DFT results

Formula & Symmetry & Case & Theory & Remark & Result \\
\hline
FeMg2Rh4Zr & P4/mmm & copper-for-magnesium substitution (site 1 of 2), substituted fraction x = 1/8 & r2SCAN+rVV10 & - & density of states N(E) averaged over approximately EF ± 0.4 eV 0.359 states/eV per atom; spin polarization ratio near the Fermi energy -8.97 %; net spin magnetisation per cell 17.34 Bohr magnetons; highest spin moment of any atom 3.495 Bohr magnetons \\
Ta5Bi & P2/m & - & DFT (r2SCAN) & - & density of states N(E) averaged over approximately EF ± 0.4 eV 0.655 states/eV per atom \\
tantalum disulfide & R-3m & ruthenium-for-tantalum substitution, substituted fraction x = 1/8 & rVV10 & - & density of states N(E) averaged over approximately EF ± 0.4 eV 0.380 states/eV per atom \\
HfPd3Ga2 & P-3m1 & neutral Ga vacancy (next to 3 Ga, 3 Hf and 8 Pd), 36-atom cell & rMS-RPBEl & - & density of states N(E) averaged over approximately EF ± 0.4 eV 0.434 states/eV per atom \\
Mg3La3AuIn2 & P31m & neutral Mg-on-In antisite, 27-atom cell & hybrid DFT (HSE06) & - & density of states N(E) averaged over approximately EF ± 0.4 eV 0.705 states/eV per atom \\
VNi6Si & P4/mmm & Pt substituting for Ni (next to 8 Ni and 4 Si), 4.17% Pt & r2SCAN+rVV10 & doubtful: the average over energy may be far from the value at the Fermi level itself, and can even change the other way & density of states N(E) averaged over approximately EF ± 0.4 eV 0.780 states/eV per atom \\
Ag3BiTe4 & C2/m & neutral antisite bismuth on the silver sublattice (site 2 of 2), cell size N_atoms = 24 & hybrid DFT (HSE06) & - & density of states N(E) averaged over approximately EF ± 0.4 eV 0.328 states/eV per atom \\
Al3AsInN3 & Pm & - & hybrid DFT (HSE06) & - & density of states N(E) averaged over approximately EF ± 0.4 eV 0.027 states/eV per atom \\
Y4AsTe3 & Cmmm & P substituting for As, 1 in 4 & vdW-DF3-opt2 & - & density of states N(E) averaged over approximately EF ± 0.4 eV 0.456 states/eV per atom \\
Au2SbSr2 & Immm & - & MS0 & - & density of states N(E) averaged over approximately EF ± 0.4 eV 0.430 states/eV per atom \\
B3Ni7 & P6_3mc & neutral interstitial carbon atom, cell size N_atoms = 40 & DFT (PBEsol) & - & density of states N(E) averaged over approximately EF ± 0.4 eV 0.534 states/eV per atom \\
Hf4S9TeZr & P3m1 & neutral sulfur vacancy (site 8 of 9), cell size N_atoms = 45 & HSE12 & - & density of states N(E) averaged over approximately EF ± 0.4 eV 0.222 states/eV per atom \\
ordered Zr0.625Ti0.375N & P2/m & - & r2SCAN+SOC & - & density of states N(E) averaged over approximately EF ± 0.4 eV 0.372 states/eV per atom \\
C4SiTiW2 & P3m1 & nitrogen-for-carbon substitution (next to 4 W), substituted fraction x = 1/16 & hybrid DFT (HSE06) & doubtful: the average over energy may be far from the value at the Fermi level itself, and can even change the other way & density of states N(E) averaged over approximately EF ± 0.4 eV 0.304 states/eV per atom \\
N2Ti4Zn & Cmcm & neutral antisite titanium on the zinc sublattice, cell size N_atoms = 42 & DFT (PBEsol) & - & density of states N(E) averaged over approximately EF ± 0.4 eV 0.519 states/eV per atom \\
δ-Al3Pd2 & - & - & DFT-LDA & - & density of states N(E) averaged over approximately EF ± 0.4 eV 0.239 states/eV per atom \\
Sc12In3Sn & P4/mmm & Cd substituting for In (site 1 of 2), 1 in 6 & mTASK & - & density of states N(E) averaged over approximately EF ± 0.4 eV 1.330 states/eV per atom \\
CCo2MgRu & P4/mmm & neutral antisite magnesium on the cobalt sublattice, cell size N_atoms = 30 & DFT (r2SCAN) & - & density of states N(E) averaged over approximately EF ± 0.4 eV 0.575 states/eV per atom; spin polarization ratio near the Fermi energy -51.15 %; net spin magnetisation per cell 9.904 Bohr magnetons; highest spin moment of any atom 1.324 Bohr magnetons \\
Hf3Se5Te3Ti & P3m1 & - & rev-vdW-DF2 & - & density of states N(E) averaged over approximately EF ± 0.4 eV 0.315 states/eV per atom \\
Mo3NbS7Se & Cm & neutral sulfur vacancy (site 2 of 7), cell size N_atoms = 24 & DFT (r2SCAN) & - & density of states N(E) averaged over approximately EF ± 0.4 eV 0.329 states/eV per atom \\
Cu2RhZn5 & C2/m & neutral antisite zinc on the rhodium sublattice, cell size N_atoms = 32 & r2SCAN+D3(BJ)-ATM & - & density of states N(E) averaged over approximately EF ± 0.4 eV 0.272 states/eV per atom \\
ordered Hf0.5Ti3.5Mo3 & Pm & - & HISS & - & density of states N(E) averaged over approximately EF ± 0.4 eV 0.876 states/eV per atom \\
B2MoNi & Pnma & - & r2SCAN-L & - & density of states N(E) averaged over approximately EF ± 0.4 eV 0.289 states/eV per atom \\
CGeHfZr & P-6m2 & - & hybrid DFT (HSE06) & - & density of states N(E) averaged over approximately EF ± 0.4 eV 0.307 states/eV per atom \\
Cl6CrCs2Pb & I4/m & gold-for-lead substitution, substituted fraction x = 1/4 & DFT (r2SCAN) & - & density of states N(E) averaged over approximately EF ± 0.4 eV 0.128 states/eV per atom; spin polarization ratio near the Fermi energy 100 %; net spin magnetisation per cell 15 Bohr magnetons; highest spin moment of any atom 3.657 Bohr magnetons \\
In8Sr & I4/mmm & - & DFT (PBEsol) & - & density of states N(E) averaged over approximately EF ± 0.4 eV 0.449 states/eV per atom \\
Ag2InMg8 & Imm2 & - & optB86b-vdW & - & density of states N(E) averaged over approximately EF ± 0.4 eV 0.344 states/eV per atom \\
fcc zirconium & - & - & DFT (r2SCAN) & - & density of states N(E) averaged over approximately EF ± 0.4 eV 1.409 states/eV per atom \\
D022 vanadium trialuminide & - & - & N12 & - & density of states N(E) averaged over approximately EF ± 0.4 eV 0.302 states/eV per atom \\
NbSi2TiY2 & P-4m2 & - & DFT (r2SCAN) & - & density of states N(E) averaged over approximately EF ± 0.4 eV 0.681 states/eV per atom; highest spin moment of any atom 0.187 Bohr magnetons \\
ordered FeGe0.5Si0.5 & P4/mmm & aluminum-for-silicon substitution, substituted fraction x = 1/8 & DFT-LDA & doubtful: the average over energy may be far from the value at the Fermi level itself, and can even change the other way & density of states N(E) averaged over approximately EF ± 0.4 eV 0.405 states/eV per atom \\
B1 titanium carbide & - & selenium-for-carbon substitution, substituted fraction x = 1/27 & r2SCAN+SOC & - & density of states N(E) averaged over approximately EF ± 0.4 eV 0.172 states/eV per atom \\